tetragonal CsTlI2 (P4/mmm); r²SCAN+rVV10; volume 41.4 Å³/atom
trigonal NaTlSrCl6 (P-31c); r²SCAN+rVV10; volume 27.9 Å³/atom
L12 scandium trialuminide; r2SCAN; volume 17.1 Å³/atom
cubic La12Co6Si (Im-3); r2SCAN; volume 27.3 Å³/atom
orthorhombic KSrAs (Pnma); r²SCAN+rVV10; volume 33.4 Å³/atom
orthorhombic LaInGa (Imma); r2SCAN; volume 26.9 Å³/atom
tetragonal ScRu5Ga4 (P4/mmm); r2SCAN; volume 14.1 Å³/atom
hexagonal Y6NiSn2 (P-62m); r2SCAN; volume 27.4 Å³/atom